Ti(CH3CH(CH3)O) adsorbed on Al-terminated γ-TiAl(110)
functional: rev-vdW-DF2
remark: this method missed its lab check
E_form using solid Ti and CH4, H2O and H2 gases as references: 0.56 eV

orthorhombic TaB in Cmcm, no. 63, r2SCAN cell and atomic positions, with b > a > c
functional: HSE06 + Boltzmann transport with a constant relaxation time
remark: the same calculation in r2SCAN missed its lab check on Hall coefficients for a constant mean free path
ordinary Hall effect (OHE) coefficient in a weak a-axis magnetic field at 295 K (negative for electrons): -5.54 ×10⁻¹⁰ m³/C
ordinary Hall coefficient R_0 at 295 K in a weak field parallel to b (negative for electron-like carriers): -4.75 ×10⁻¹⁰ m³/C
ordinary weak-field Hall coefficient at 295 K with the field along the c axis (negative for electron-like carriers): -9.86 ×10⁻¹⁰ m³/C
directional mean of the ordinary Hall coefficient for ω_cτ ≪ 1 at 295 K (R_H < 0 for electrons): -6.72 ×10⁻¹⁰ m³/C